First-principles data

C1 Hf1 In1 V1 (P63mc) by DFT (r2SCAN) -> EFG Vzz (C) 0.04 ×10²¹ V/m²
pyrochlore Sn2Ta2O7 by DFT (r2SCAN) -> EFG Vzz (Sn) -24.9 ×10²¹ V/m², asymmetry parameter of the electric field gradient at Sn 0.00, EFG Vzz (Ta) -2.34 ×10²¹ V/m², asymmetry parameter of the electric field gradient at Ta 0.00, modulus of the tantalum nuclear quadrupole coupling e²Qq/h 179 MHz, highest Ta NQR frequency 38.4 MHz
Bi2 In1 Zr4 (I-42d) by DFT (r2SCAN) -> Zr 4d PDOS at EF (states/eV/Zr atom) 1.19, In 5s PDOS at EF (states/eV/In atom) 0.014, In 5p PDOS at EF (states/eV/In atom) 0.26, Bi 6s PDOS at EF (states/eV/Bi atom) 0.008, Bi 6p PDOS at EF (states/eV/Bi atom) 0.10
Cr1 O8 V3 Zn2 (R-3) by r2SCAN+U shifted to the HSE06 gap -> static index of refraction (electronic only) 2.13, optical dielectric constant 4.53, n at 589 nm 2.23, Δn (long-wavelength limit) 0.076, birefringence value (Δn) at λ = 589 nm 0.136, Abbe number Vd 11
Ba1 Ga1 In11 (C2/m) by DFT (r2SCAN) -> compression modulus 38 GPa
Ge13 Ir4 Tb3 (Pm-3n) by DFT (r2SCAN) -> formation energy -0.52 eV per atom
Ca1 Ge2 Pt2 (P4/nmm) by DFT (r2SCAN) -> electronic DOS at the Fermi energy 0.41 per eV per atom
CsCmNb2O7 (Pmc21) by r2SCAN shifted to the HSE06 gap -> static index of refraction (electronic only) 2.04, optical dielectric constant 4.15, n at 589 nm 2.08, Δn (long-wavelength limit) 0.054, birefringence value (Δn) at λ = 589 nm 0.050, Abbe number Vd 33